DFT results

crystal & symmetry & case & method & remark & result \\
\hline
zinc-blende Si0.5Ge0.5 & - & Ta dopant on a Si site, an ordered alloy, charge 0, spin 1/2, about D2d symmetry, nucleus: Ge with 4 Si at 2.40 Å, 8.21 Å from the atom with the most spin, mean of 8 alike & r2SCAN on HSE06 geometries & - & spin-up minus spin-down electron count in the atom's Voronoi cell 0.001 electrons \\
monoclinic ZrO2 & P21/c & Ag on Zr's site, charge -2, spin 1/2, about C1 symmetry, nucleus: Zr with 7 O at 1.99 to 2.28 Å, 3.71 Å from the atom with the most spin & PBEsol on HSE06 geometries & - & spin-up minus spin-down electron count in the atom's Voronoi cell 0.007 electrons \\
α-Al2O3 & R-3c & Mo on Al's site, charge +2, spin 1/2, about C1 symmetry, nucleus: Mo with 6 O at 1.81 to 2.02 Å, part of the defect and with the most spin & PBEsol on HSE06 geometries & - & spin-up minus spin-down electron count in the atom's Voronoi cell 0.735 electrons \\
3C-gallium(III) phosphide & - & P monovacancy neighboring a Mg dopant on a Ga site, charge -3, spin 1/2, about Cs symmetry, nucleus: P with 4 Ga at 2.36 to 2.38 Å, 6.27 Å from the atom with the most spin, mean of 2 alike & HSE & - & spin-up minus spin-down electron count in the atom's Voronoi cell 0.018 electrons; site-projected net spin of s character (PAW sphere) 0.002 electrons; atomic p spin population ρ_p (PAW sphere) 0.010 electrons \\
baddeleyite-type hafnia & - & Nb dopant on a Hf site neighboring a Mg dopant on a Hf site, charge 0, spin 1/2, about C1 symmetry, nucleus: Hf with 7 O at 2.03 to 2.23 Å, 2.17 Å from the atom with the most spin & r2SCAN on HSE06 geometries & this charge is never the stable one & spin-up minus spin-down electron count in the atom's Voronoi cell -0.013 electrons \\
3C-SiC & F-43m & Ru on Si's site, 3C polytype, charge +1, spin 1/2, about D2d symmetry, nucleus: Si with 4 C at 1.88 to 1.92 Å, 3.11 Å from the atom with the most spin, mean of 4 alike & DD-PBE0 on HSE06 geometries & - & spin-up minus spin-down electron count in the atom's Voronoi cell 0.022 electrons \\
silicon-I & - & substitutional Te neighboring substitutional Bi, charge 0, spin 1/2, about C3v symmetry, nucleus: Bi with 3 Si at 2.62 to 2.63 Å and 1 Te at 3.21 Å, part of the defect, 3.99 Å from the atom with the most spin & PBEsol on HSE06 geometries & probably depends on the cell's size & spin-up minus spin-down electron count in the atom's Voronoi cell 0.009 electrons \\
MgO & Fm-3m & Pt on Mg's site, charge +1, spin 1/2, about D4h symmetry, nucleus: Pt with 6 O at 2.06 to 2.26 Å, part of the defect and with the most spin & HSE & - & spin-up minus spin-down electron count in the atom's Voronoi cell 0.612 electrons; site-projected net spin of s character (PAW sphere) 0.009 electrons; N_d↑ − N_d↓ in the atom's PAW sphere 0.606 electrons \\